First-principles data

gaseous InH3(AsH3), name: (arsine)trihydridoindium | ωB97X-D3(BJ) | zero-point energy: 1.159 eV | lowest harmonic wavenumber: 83 cm-1 | highest harmonic wavenumber: 2334 cm-1
F-43m SiGe containing 7.3×10²⁰ cm⁻³ of C_Si defects (3.12% of Si sites), non-SOC calculation, ordered alloy host at its undoped r2SCAN lattice constants, periodic neutral impurity array | r2SCAN (remark: not checked against measurements) | shift of the valence band edge on doping (aligned at the host's cores): -0.006 eV | spectral weight kept by the valence band edge: 97 % | share of the valence band edge on C: 1.5 % | shift of the conduction band edge on doping (aligned at the host's cores): -0.011 eV | spectral weight kept by the conduction band edge: 93 % | share of the conduction band edge on C: 3.0 %
monoclinic Ga$_{2}$O$_{3}$, Sn-for-Ga substitution next to a Ga-site vacancy, lowest-energy configuration for each charge state | HSE06 (remark: not checked against measurements) | change in formation energy at a hydrostatic volume change of -1.5% (charge -2, Fermi level at the valence band top): 127 meV | change in formation energy at a hydrostatic volume change of +1.5% (charge -2, Fermi level at the valence band top): -140 meV | change in formation energy at -2% biaxial strain in the (001) plane (charge -2, Fermi level at the valence band top): -22 meV | change in formation energy at +2% biaxial strain in the (001) plane (charge -2, Fermi level at the valence band top): -319 meV | change in formation energy at -1% strain under uniaxial stress along [100] (charge -2, Fermi level at the valence band top): 87 meV | change in formation energy at +1% strain under uniaxial stress along [100] (charge -2, Fermi level at the valence band top): -101 meV
amorphous InGaZnO4 of low density (5.24 g/cm³), O atom (bonded to 1 In, 1 Ga and 1 Zn; 3.01 Å from the defect) at an O vacancy holding two H (charge 0; as two H on metals; the missing O was bonded to 2 In and 1 Ga; nearest metals Ga at 1.8 Å, In at 2.3 Å, In at 2.4 Å, Ga at 3.2 Å and Ga at 3.4 Å) | r2SCAN (remark: such values missed their lab check; a learned potential made the glass) | quadrupole coupling C_Q of ¹⁷O: 5.46 MHz | field-gradient asymmetry η: 0.19
gaseous BiMe, name: methylbismuth | PBE0-D3(BJ)//ωB97X-D3(BJ) | adiabatic ionization energy: 7.49 eV
amorphous SiO2 with 4.1 Si-CH3 per nm², O atom (in a molecule with no bond to the surface; bonded to C) of intact adsorbed CF3COOH, coverage 0.69 per nm² | r2SCAN on r2SCAN+rVV10 geometries (remark: one small patch, and a learned potential made the glass) | Bader charge of O (ground state): -1.16 e | Bader charge of O (with the core hole, counting its charge): -0.65 e | adsorbate's gain of Bader electrons with the core hole (which overstates the charge transfer): 0.07
one Ir atom on free-standing monolayer 1H-MoTe2 with one Te vacancy in the upper face | rev-vdW-DF2 on r2SCAN+rVV10 geometries (remark: the same calculation in r2SCAN+rVV10 missed its lab check) | binding energy (at its deepest site, against the free atom, positive if bound): 6.83 eV | energy relative to the free atom (at the transition state for passing through): -3.68 eV | energy relative to an adatom on the pristine sheet (at its deepest site): -3.17 eV | energy relative to an adatom on the pristine sheet (at the transition state for passing through): -0.02 eV
amorphous mixed oxide of indium, gallium and zinc in the atomic proportions 3:1:2, O atom (neighbours Zn at 1.90 Å (which has 4 O), In at 2.15 Å (5 O), In at 2.17 Å (6 O), In at 2.35 Å (6 O)), defect-free quenched configuration #3 | HSE06 ΔSCF on r2SCAN geometries (remark: not checked against measurements; a learned potential made the glass) | core-level O 1s binding-energy shift (relative to its element's mean in the defect-free film): 0.53 eV
gas-phase reaction IrCp(CO)2 → Ir(CO)2 + Cp | PBE0-D3(BJ) (remark: not checked against measurements; spin-orbit coupling is treated only roughly) | bond dissociation enthalpy at 298 K: 394.8 kJ/mol | reaction entropy at 298 K and 1 bar: 187 J/(mol K)
NH$_{3}$-aided reaction of Si(NHSiH$_{3}$)$_{2}$(OH)-NHSiH$_{3}$ (SiN cluster model) with liquid water to break the Si-N bond, plus 3 explicit H2O, etchant conc. 1 M, proceeding associatively | PBE0-D3(BJ)/SMD//B3LYP-D4 (remark: this method missed its lab check) | Gibbs energy of the reactant complex relative to the separated reactants (25 °C): 12.8 kJ/mol | Gibbs energy of the first transition state relative to the separated reactants (Si-O forms, 25 °C): 63.1 kJ/mol | Gibbs energy of the first intermediate relative to the separated reactants (adduct, 25 °C): 60.1 kJ/mol | Gibbs energy of the second transition state relative to the separated reactants (H transfer, 25 °C): 62.4 kJ/mol | Gibbs energy of the second intermediate relative to the separated reactants (adduct, 25 °C): 60.2 kJ/mol | Gibbs energy of the third transition state relative to the separated reactants (H transfer, 25 °C): 66.2 kJ/mol
clean (10$\bar{1}$0) surface of AlN, surface N atom (bonded to 3 Al, and to Ga of the adsorbate; 0.1 Å above the adsorbate-free surface's top heavy atom) beside intact adsorbed GaMe3, coverage = 1.08/nm2 | r2SCAN+rVV10 (remark: partly dissociated, with a bond stretched by over 18%; at best metastable, as a reacted form is lower) | shortest bond length N-Al: 1.82 Å | longest bond length N-Al: 1.92 Å | bond length N-Ga (to the adsorbate): 1.97 Å
a-Al$_{2}$O$_{3}$ with 7.2 F/nm², reaction Al* + NH3(g) → Al(NH3)* at a top Al atom (originally bonded to 2 O and 2 F), in-plane supercell area: 1.11 nm2 | ωB97M-V//r2SCAN+rVV10 (remark: not checked against measurements; a state may be metastable; one patch of a glass that a learned potential made; the surface is metastable, as it has a lower form) | reaction energy of the ligand's uptake: -1.21 eV
gaseous BEt, name: ethylboron | binary-encounter-Bethe (BEB) theory on Hartree-Fock orbitals with an ωB97M-V threshold (remark: not checked against measurements) | peak total electron-impact ionization cross section: 7.70 Å² | electron energy at the peak of the ionization cross section: 69 eV
La-doped monoclinic Hf$_{0.5}$Zr$_{0.5}$O$_{2}$ (P21/c) with La on 6.25% of cation sites and charge-compensating vacancies on 1.56% of O sites, epitaxial constraint: polar phase (001), biaxial strain +1%, orientation of lowest energy for this phase, 1 SQS, Hf$_{15}$Zr$_{15}$La$_{2}$O$_{63}$ | r2SCAN+rVV10 (remark: not checked against measurements) | shortest edge of the pseudocubic cell: 5.117 Å | middle edge of the pseudocubic cell: 5.238 Å | longest edge of the pseudocubic cell: 5.334 Å
amorphous mixed oxide of indium, gallium and zinc in the atomic proportions 1:4:1, Ga atom (bonded to 4 O; 2.80 Å from the defect) at interstitial H (charge -1; as a hydroxyl; nearest metals Ga at 2.4 Å, Zn at 2.5 Å, Zn at 2.5 Å, Ga at 2.8 Å and In at 3.0 Å) | HSE06 on r2SCAN geometries (remark: such values missed their lab check; a learned potential made the glass; it may ionize in a larger cell; metals trap two of the electrons, and in HSE06 such forms are almost never as stable as charge +1) | quadrupole coupling C_Q of ⁷¹Ga: 19.9 MHz
4H-SiC (P6$_{3}$mc, No. 186), F-for-C substitution next to a Si-site vacancy, 4H polytype, charge +2, spin 3/2, on the hexagonal site of Si and the quasi-cubic site of C, about Cs symmetry, nucleus: Si with 4 C at 1.85 to 1.90 Å, 1.85 Å from the atom with the most spin, mean of 2 alike, the higher in isotropic coupling's size of 2 such | HSE06 (remark: a state with opposed spins is lower; not HSE06's ground state; the isotropic part lacks core polarization) | principal ²⁹Si hyperfine value (smallest in size): 10.8 MHz | principal ²⁹Si hyperfine value (middle in size): 11.1 MHz | principal ²⁹Si hyperfine value (largest in size): 11.3 MHz
isolated system of one neutral palladium atom and one neutral osmium atom, lowest state found, E(AB) − E(A) − E(B) | scalar-relativistic PBE0 (remark: not checked against measurements) | interaction energy (0.4 Å apart): 7841.7 eV | interaction energy (0.45 Å apart): 5422.9 eV | interaction energy (0.5 Å apart): 3844.1 eV | interaction energy (0.6 Å apart): 2083.6 eV | interaction energy (0.7 Å apart): 1192.8 eV | interaction energy (0.8 Å apart): 693.0 eV
monoclinic (P21/c) ZrO2 with Ca on 3.12% of the cation sites and compensating vacancies on 1.56% of the O sites, clamped to the polar phase's (001) plane at +1% biaxial strain, in its own lowest orientation, one quasi-random Zr31CaO63 cell | LDA (remark: not checked against measurements) | mean static permittivity (at fixed strain): 19.8 | static permittivity normal to the film (at fixed strain, with its long axis along the film's normal and its twofold axis in the film's plane): 16.3 | mean optical permittivity: 5.24 | lowest principal static permittivity (at fixed strain): 16.1 | middle principal static permittivity (at fixed strain): 21.2 | highest principal static permittivity (at fixed strain): 22.0
gaseous WF6(PH3) | PBE0-D3(BJ) | W-F distance (centre to ligand): 1.831 Å | W-P distance (centre to ligand): 4.661 Å | intrinsic atomic orbital charge on the central W: 2.48 e | Bader charge on the central W: 3.57 e
amorphous TiO2, one Ne atom, at one cell's bottleneck, in a ring of 5 Ti and 5 O atoms, centred 1.79 Å from the nearest atom of the undisturbed glass, closest contact Ne to O 2.18 Å, at the transition state | r2SCAN+rVV10 (remark: a learned potential made the glass) | harmonic wavenumber of the guest with the glass held still (highest mode): 430 cm-1 | harmonic wavenumber of the guest with the glass held still (2nd highest mode): 260 cm-1
reaction IrClBr(g) + e⁻ → IrBr⁺(g) + Cl⁻(g) + e⁻ | CCSD(T)//ωB97X-D3(BJ) (remark: not checked against measurements) | thermochemical threshold energy at 0 K: 9.20 eV
L21 InCu$_{2}$Sc | r2SCAN + Boltzmann transport (remark: this method missed its lab check) | electron mean free path at 295 K, as ρλ over the phonon-limited resistivity: 9.64 nm | current-weighted electron mean free path at 295 K: 10.4 nm
amorphous mixed oxide of indium, gallium and zinc in the atomic proportions 4:2:3, O atom (bonded to 2 In and 1 Ga; 2.54 Å from the defect) at an O vacancy holding one H (charge -1; as H on metal; the missing O was bonded to 1 In, 1 Ga and 1 Zn; nearest metals Ga at 1.4 Å, In at 1.8 Å, Zn at 2.2 Å, In at 3.2 Å and Zn at 3.3 Å) | r2SCAN (remark: such values missed their lab check; a learned potential made the glass; it may ionize in a larger cell; metals trap two of the electrons, and in HSE06 such forms are almost never as stable as charge +1) | quadrupole coupling C_Q of ¹⁷O: 5.92 MHz | field-gradient asymmetry η: 0.17
gas-phase ligand exchange Cu(dmap)2 + AlH3 → CuH(dmap) + AlH2(dmap), dmap: 1-dimethylamino-2-propoxide | ωB97M-V//ωB97X-D3(BJ) | Eckart tunneling factor at the highest transition state (100 °C): 1 | Eckart tunneling factor at the highest transition state (200 °C): 1 | Eckart tunneling factor at the highest transition state (300 °C): 1 | Eckart tunneling factor at the highest transition state (400 °C): 1
sinoite (Si$_{2}$N$_{2}$O), H in an interstitial position, C1-symmetric defect with net charge +1 | HSE06 at r2SCAN's lattice | bond length H-N (at the defect): 1.033 Å | distance H···O (to the nearest acceptor that the defect's H faces): 2.398 Å
Al$_{2}$Cu (I4/mcm, No. 140), (310) surface, outer planes as cut: Cu2/Al/Al/Al at depths of 0.0/0.3/0.4/1.6 Å, axes: 6.0 × 6.0 × 4.9 Å | rev-vdW-DF2 (remark: not checked against measurements) | surface energy (at mid-range chemical potentials): 1.61 J/m2 | surface energy (Al-poor limit): 1.59 J/m2 | surface energy (Al-rich limit): 1.63 J/m2
amorphous oxide of In and Ga in the atomic ratio 1:5, O atom (bonded to 2 In and 2 Ga; 3.58 Å from the defect) at an O vacancy holding two H (charge +2; as one H on metal and a hydroxyl; the missing O was bonded to 1 In and 3 Ga; nearest metals Ga at 1.9 Å, Ga at 2.2 Å, Ga at 2.3 Å, In at 2.5 Å and Ga at 3.6 Å) | LAK on r2SCAN geometries (remark: such values missed their lab check; a learned potential made the glass) | quadrupole coupling C_Q of ¹⁷O: -2.39 MHz
NiSi (Pnma), dissolved Na, rich limits set by the pure elements or spontaneous vacancies, ignoring other compounds | PBEsol on r2SCAN geometries (remark: the same calculation in r2SCAN missed its lab check) | equilibrium activation energy of diffusion by Si vacancies, from its most stable site (Ni-rich): 2.39 eV | equilibrium activation energy of diffusion by Si vacancies, from its most stable site (Si-rich): 3.57 eV
an extra K atom in amorphous Zn2SiO4, charge +1, Fermi level at mid-gap, mean over cells' lowest sites | DD-PBE0 on r2SCAN geometries (remark: not checked against measurements; a learned potential made the glass) | solution energy (against a free K atom): -3.47 eV
dissociative ionization of gas-phase SiF$_{2}$(SH) by electron impact to give SiF(SH)⁺ + F + 2e⁻ | CCSD(T)//ωB97X-D3(BJ) (remark: not checked against measurements) | thermochemical threshold energy at 0 K: 14.04 eV
HfZrO4 (Pc), F on O's site next to N on O's site, polar orthorhombic phase, Hf and Zr in alternate (001) planes, charge +2, at a 3-fold site of O, C1 symmetry, atom: the defect's F, with 2 Hf, 1 Zr and 2 O as neighbours | r2SCAN (remark: the structure may be metastable in r2SCAN) | on-site force constant (stiffest axis, with all other atoms held): 13.1 eV/Å² | on-site force constant (middle axis, with all other atoms held): 6.62 eV/Å² | on-site force constant (softest axis, with all other atoms held): 3.97 eV/Å²
SiO$_{2}$/relaxed Si$_{0.75}$Ge$_{0.25}$(001), Si atom (bonded to 2 O at 1.62 to 1.64 Å and 2 Si at 2.32 to 2.36 Å; 0.2 Å into the amorphous SiO2 from the interface) in a stack | HSE06 (remark: one small model of the interface; the alloy is an ordered stand-in) | intrinsic-atomic-orbital (IAO) charge of Si (ground state): 0.97 e